| crystal | space group | method | colour CIELAB (L*) | colour CIELAB (a*) | colour CIELAB (b*) | colour CIELAB (C*) |
|---|---|---|---|---|---|---|
| Al3Ca3P | P21/m | DFT (r2SCAN) | 79 | -6 | 4 | 7 |
| CaLaNi4 | F-43m | DFT (r2SCAN) | 77 | 4 | 0.00 | 4 |
| CsRbAu2Hg2 | P-3m1 | DFT (r2SCAN) | 61 | -7 | -12 | 14 |
| AsBa2Pd4Sn3 | P-4m2 | DFT (r2SCAN) | 79 | 3 | 20 | 20 |
| Hf2In5 | P4/mbm | DFT (r2SCAN) | 79 | -2 | 2 | 3 |
| GaHfRu | P-62m | DFT (r2SCAN) | 76 | 3 | -1 | 3 |
| Al4Cr | I4/m | DFT (r2SCAN) | 83 | 4 | 0.00 | 4 |
| Cr4VW3 | P4/mmm | DFT (r2SCAN) | 82 | 0.00 | 1 | 1 |